First-principles data

| crystal | symmetry | theory | result |
|---|---|---|---|
| Mn2Rh3Sn | Cmmm | DFT-r2SCAN | dNN(Mn–Rh) 2.65 Å; dNN(Rh–Sn) 2.65 Å |
| VCoPd | C2/m | DFT-r2SCAN | dNN(V–Co) 2.40 Å; dNN(V–Pd) 2.62 Å |
| Rb2KPbF8 | P2/m | DFT-r2SCAN | distance between nearest fluorine atoms 1.97 Å; dNN(Pb–F) 2.07 Å; dNN(K–F) 2.63 Å; dNN(Rb–F) 2.71 Å |
| BaMg6Bi4 | I4/mmm | r2SCAN+rVV10 | dNN(Mg–Bi) 2.93 Å; dNN(Ba–Bi) 3.78 Å |
| Na3LiTeO5 | P-1 | DFT-r2SCAN | dNN(Te–O) 1.87 Å; dNN(Li–O) 2.01 Å; dNN(Na–O) 2.25 Å |
| LaCu4Au | F-43m | DFT-r2SCAN | distance between nearest copper atoms 2.52 Å; dNN(Cu–Au) 3.00 Å; dNN(La–Cu) 3.01 Å |
| Sb2AsP | R3m | r2SCAN+rVV10 | dNN(Sb–P) 2.64 Å; dNN(Sb–As) 2.70 Å |
| Ca2IrPd3Sn4 | P-4m2 | DFT-r2SCAN | dNN(Pd–Sn) 2.61 Å; dNN(Ir–Sn) 2.64 Å; dNN(Ca–Pd) 3.36 Å |
| FeCo2 | P-1 | DFT-r2SCAN | distance between nearest cobalt atoms 2.41 Å; dNN(Fe–Co) 2.43 Å |
| Y2BiSbO8 | Cmmm | DFT-r2SCAN | dNN(Sb–O) 1.95 Å; dNN(Bi–O) 2.03 Å; dNN(Y–O) 2.22 Å |
| CsSr2BiO5 | Immm | DFT-r2SCAN | dNN(Bi–O) 2.10 Å; dNN(Sr–O) 2.44 Å; dNN(Cs–O) 3.23 Å |
| ZrInBi2 | P4/mmm | r2SCAN+rVV10 | distance between nearest bismuth atoms 3.06 Å; dNN(Zr–Bi) 3.21 Å; dNN(Zr–In) 3.26 Å |
| KCuTcCl6 | P-31c | r2SCAN+rVV10 | dNN(Tc–Cl) 2.37 Å; dNN(Cu–Cl) 2.48 Å; dNN(K–Cl) 3.07 Å |
| Gd2ZnSb4 | P-4m2 | r2SCAN+rVV10 | dNN(Zn–Sb) 2.64 Å; distance between nearest antimony atoms 3.04 Å; dNN(Gd–Sb) 3.19 Å |
| Li2Ba2BiP | P-6m2 | r2SCAN+rVV10 | dNN(Li–Bi) 2.74 Å; dNN(Li–P) 2.74 Å; dNN(Li–Ba) 3.45 Å |
| SrRh6Ge3Si | P-6m2 | DFT-r2SCAN | dNN(Rh–Si) 2.44 Å; dNN(Rh–Ge) 2.51 Å; dNN(Sr–Ge) 3.13 Å |
| LaCoIr | C2/m | DFT-r2SCAN | distance between nearest cobalt atoms 2.53 Å; dNN(Co–Ir) 2.61 Å; dNN(La–Ir) 3.03 Å |
| Mg3InSn2 | Cmmm | DFT-r2SCAN | dNN(Mg–Sn) 3.13 Å; dNN(Mg–In) 3.17 Å |
| La4ON3 | Cmmm | DFT-r2SCAN | dNN(La–N) 2.61 Å; dNN(La–O) 2.64 Å |
| C8H7IO2Ru | P-1 | r2SCAN+rVV10 | dNN(H–C) 1.08 Å; dNN(C–O) 1.15 Å; distance between nearest carbon atoms 1.42 Å; dNN(Ru–C) 1.86 Å; dNN(Ru–I) 2.73 Å |
| La2YNi2B2N3 | I4/mmm | DFT-r2SCAN | dNN(B–N) 1.45 Å; dNN(Ni–B) 2.16 Å; dNN(Y–N) 2.40 Å; dNN(La–N) 2.52 Å |
| TaV4Ru5 | P4/mmm | DFT-r2SCAN | dNN(V–Ru) 2.49 Å; dNN(Ta–Ru) 2.88 Å |
| TiNbPdAu | P4mm | DFT-r2SCAN | dNN(Nb–Pd) 2.71 Å; dNN(Ti–Au) 2.71 Å |
| NdIr3B2 | P6/mmm | DFT-r2SCAN | dNN(Ir–B) 2.23 Å; distance between nearest neodymium atoms 3.12 Å |